Task: estimate the DFT-HSE06 result for V4Al23 [P63/mmc] (remark: doubtful: it includes the strain energy of another functional's geometry).
Answer: ΔHf -0.22 eV/atom

Q: What does WC give for Sr2NiPtO6 [P-3m1] (on the lattice of Ba2NiPtO6)?
A: The hole conductivity effective mass (directional harmonic mean) is 2.782 m_0.

Task: estimate the DFT-PBEsol result for WTiSn2Se8 [C2/m] (on the lattice of WTiSn2S8).
Answer: electronic density of states near the Fermi level (within about 0.4 eV) 0.437 states/eV per atom

Q: What does MACE-MPA-0 (machine-learned potential) give for MgHfTiO5 [Cmc2_1] (+2.4% isotropic strain within the (001) plane)?
A: The strain energy per atom is 13.65 meV/atom and the mean in-plane stress (negative in compression) is 6.953 GPa.

Q: What does DFT-r2SCAN give for Ir4CoAl5 [P4/mmm] (+1.2% isotropic strain within the (001) plane)?
A: The reflectivity R(λ = 589 nm) is 48.84 %, the RI at 589 nm is 2.875, the extinction coefficient κ (λ = 589 nm) is 2.732, the RI at 193 nm is 2.385 and the extinction coefficient κ (λ = 193 nm) is 1.332.

Q: What does PET-OMAD-S (machine-learned potential) give for CaPb2S3 [I4/mmm]?
A: The ΔHf is -1.10 eV/atom.

Task: estimate the LC-ωPBE result for Zn3SeTe2 [C222].
Answer: cell volume per atom 23.0 Å^3/atom

Q: What does DFT-PBEsol give for Cs2H2Te [C2/c]?
A: The cell volume per atom is 33.6 Å^3/atom.

Task: estimate the DFT-r2SCAN result for NiRuAl3 [I4mm].
Answer: mass density 6.127 g/cm³ and mean NN distance 2.510 Å

Task: estimate the PET-OMat-S (machine-learned potential) result for PtCu6Tl [P-6m2] (remark: without LO-TO splitting).
Answer: highest Γ-point phonon frequency 212 cm⁻¹

Task: estimate the DFT (LDA) result for ZrSn3S7Te [P3m1].
Answer: calculated band gap Eg 0.00 eV

Task: estimate the DD-r2SCANH result for Sc2In3AlN6 [P3m1] (+3.6% isotropic strain within the (0001) plane).
Answer: calculated band gap Eg 2.26 eV

Task: estimate the SCAN result for Pt2Al3 [P-3m1] (+2.4% strain along the [0001] axis, no transverse cell relaxation).
Answer: electronic density of states near the Fermi level (within about 0.2 eV) 0.165 states/eV per atom

Task: estimate the DFT-r2SCAN result for ZrCoSi [Pnma] (+2.4% isotropic strain within the (010) plane).
Answer: electronic density of states near the Fermi level (within about 0.4 eV) 0.675 states/eV per atom, strain energy per atom 15.70 meV/atom and mean in-plane stress (negative in compression) 6.843 GPa

Q: What does SG4 give for Cu4In4Se7S [Imm2] (-3.6% axial strain in the [010] direction)?
A: The cell volume per atom is 23.3 Å^3/atom.

Task: estimate the DFT-HSE06 result for MoPd3 [P6_3/mmc].
Answer: electronic density of states near the Fermi level (within about 0.2 eV) 0.631 states/eV per atom, GH 84.35 GPa, Hill Young's modulus EH 225.4 GPa, elastic constant C11 361.7 GPa, elastic constant C12 197.5 GPa and elastic constant C13 137.6 GPa

Task: estimate the MACE-MPA-0 (machine-learned potential) result for SnPd3Te6 [R3m].
Answer: GH 16.01 GPa, Hill Young's modulus EH 42.74 GPa, Poisson's ratio (Hill) 0.335, polycrystalline longitudinal sound velocity 2.876 km s⁻¹, speed of sound (shear waves, polycrystal) 1.433 km s⁻¹ and Debye characteristic temperature from elastic data 162.3 K

Task: estimate the B1WC result for BaSrCaPbSe4 [P1].
Answer: calculated band gap Eg 2.88 eV

Task: estimate the DFT-PBEsol result for ZrCoNiCu [Pmmm] (at the lattice parameters of TiCoNiCu).
Answer: compression modulus 296 GPa

Q: What does HSE06+D3 give for Si2H8NO2P [P2_1/c]?
A: The average distance from the Si site to the atoms in its nearest-neighbour shell is 1.481 Å.

Task: estimate the DFT-PBEsol result for Ti4AuAl3 [P4/mmm].
Answer: cell volume per atom 15.9 Å^3/atom

Task: estimate the HISS result for 2H-NbSe2 [P6_3/mmc] (-1% axial strain in the [11-20] direction).
Answer: electronic density of states near the Fermi level (within about 0.2 eV) 0.736 states/eV per atom

Q: What does rev-vdW-DF2 give for TiWS2Se2 [P-3m1]?
A: The elastic constant C33 is 54.64 GPa, the elastic constant C44 is 19.82 GPa and the Poisson's ratio (Hill) is 0.210.

Q: What does DFT-PBEsol give for TaMoRu2Ni2Si6 [Cm] (+3% strain along the [001] axis, no transverse cell relaxation)?
A: The electronic density of states near the Fermi level (within about 0.4 eV) is 0.410 states/eV per atom, the strain energy per atom is 9.267 meV/atom and the uniaxial stress (tension positive) is 6.744 GPa.